{"formula": "rhombohedral GaBP2(11-20) slab", "sg": "R3m", "case": "film thickness 3.5 Å", "xc": "PET-OMat-S (machine-learned potential)", "surface energy per unit area [J m-2]": 0.5}
{"formula": "monoclinic ordered InP0.375As0.25Sb0.375", "sg": "Pm", "xc": "DFT (r2SCAN)", "volume per atom [Å³/atom]": 30}
{"formula": "MnP-type PdSi", "sg": "Pnma", "case": "(100) surface, 13.9 Å film", "xc": "DFT (LDA)", "E_vac − EF [eV]": 5.1}
{"formula": "Bi2Sb4Te5Se4", "case": "isolated sheet", "xc": "DFT-PBE", "remark": "doubtful", "ionization potential [eV]": 5.3}
{"formula": "monoclinic Ga6AlAs7", "sg": "Cm", "case": "neutral aluminum-on-gallium antisite (site 1 of 6), 42-atom supercell, elemental reference states", "xc": "rSCAN", "remark": "doubtful: it includes the strain energy of another functional's geometry", "defect formation energy [eV]": -0.4}
{"formula": "2H-TaS2", "xc": "PBE+D3(BJ)", "remark": "doubtful", "density of states within about 0.4 eV of the Fermi energy [states/eV per atom]": 0.616}
{"formula": "tetragonal ordered BeSe0.5S0.5", "sg": "P-4m2", "xc": "PW91", "remark": "doubtful: it includes the strain energy of another functional's geometry", "alloy formation enthalpy from the F-43m parent compounds BeSe and BeS [meV atom⁻¹]": 15.79}
{"formula": "cristobalite SiO2(001) slab", "sg": "P4_12_12", "case": "film thickness 8.6 Å", "xc": "DFT (LDA)", "mean nearest-neighbor separation [angstrom]": 1.586, "film thickness (nucleus to nucleus) [angstrom]": 7.390, "minimum interatomic distance [angstrom]": 1.520}
{"formula": "hexagonal ordered ZnS0.5Se0.5(10-10) slab", "sg": "P6_3mc", "case": "film thickness 3.4 Å", "xc": "PBE+D3", "ionization potential [eV]": 5.8}
{"formula": "trigonal TaMoS2Se2", "sg": "P3m1", "case": "neutral tantalum vacancy defect, 24-atom supercell, elemental reference states", "xc": "DFT (r2SCAN)", "remark": "doubtful: it includes the strain energy of another functional's geometry", "defect formation energy [eV]": 4.3}
{"formula": "cubic Li(110) slab", "sg": "Fm-3m", "case": "film thickness 7.6 Å", "xc": "DFT-PBE", "density of states within about 0.2 eV of the Fermi energy [states/eV per atom]": 0.482}
{"formula": "trigonal CoCuAl3(11-20) slab", "sg": "P3m1", "case": "film thickness 8.1 Å", "xc": "DFT-PBEsol", "E_vac − EF [eV]": 4.7}
{"formula": "orthorhombic CrNb2CN2(010) slab", "sg": "Imm2", "case": "film thickness 4.3 Å", "xc": "DFT (LDA)", "E_vac − EF [eV]": 3.7}
{"formula": "trigonal SnPtSSe3", "sg": "P3m1", "case": "neutral interstitial lithium atom, 24 atoms per supercell", "xc": "DFT (r2SCAN)", "density of states within about 0.4 eV of the Fermi energy [states/eV per atom]": 0.187}
{"formula": "scheelite-type LuVO4", "sg": "I4_1/a", "xc": "DFT-PBE", "remark": "doubtful: it includes the strain energy of another functional's geometry", "formation energy from the elements [eV/atom]": -2.9}
{"formula": "Li4GeS3O", "sg": "Cmc21", "xc": "SevenNet-0+D3(BJ) (machine-learned potential)", "formation energy from the elements [eV/atom]": -1.3}
{"formula": "ordered Hf0.5Ti0.5Te0.5Se1.5", "case": "isolated sheet", "xc": "DFT (LDA)", "remark": "doubtful", "E_vac − EF [eV]": 5.4}
{"formula": "tetragonal SnS2(110) slab", "sg": "I-42d", "case": "film thickness 8.7 Å", "xc": "r2SCAN+rVV10", "ionization potential [eV]": 6.7, "lab value": "SnS2 (P-3m1): ionisation energy 6.44 eV (single crystal, 300 K, slight surface contamination, possible band bending, XPS)"}
{"formula": "2H-WTe2", "case": "isolated sheet, 3-layer stack", "xc": "optB86b-vdW", "CBM depth below vacuum [eV]": 3.9}
{"formula": "Na3LiI4", "sg": "P-43m", "case": "neutral Cu interstitial, 32-atom cell, from the pure elements", "xc": "DFT-PBE", "defect formation energy [eV]": 2.8}
{"formula": "In2Ga2Se3Te", "sg": "Pm", "xc": "PBEsol+D3(BJ)", "formation energy from the elements [eV/atom]": -0.4}
{"formula": "CaF2-type NiSi2(111) slab", "case": "film thickness 15.7 Å", "xc": "DFT (r2SCAN)", "remark": "doubtful: it includes the strain energy of another functional's geometry", "surface energy per unit area [J m-2]": 1.1}
{"formula": "zinc-blende BAs", "xc": "DFT-PBEsol", "unit-cell edge length a [angstrom]": 4.774, "density ρ [g/cm³]": 5.232, "mean nearest-neighbor separation [angstrom]": 2.067, "minimum interatomic distance [angstrom]": 2.067, "lab value": "a = 4.777 Å, density 5.22 g/cm³ (zincblende, 300 K)"}
{"formula": "phenacite-type Ge3N4", "case": "carbon dopant on a nitrogen site (site 1 of 2), substitution level 1/16", "xc": "HSE06@PBE", "calculated E_LUMO − E_HOMO [eV]": 1.800, "total magnetic moment per cell [Bohr magnetons]": 1, "largest local magnetic moment (spin contribution) [Bohr magnetons]": 0.244}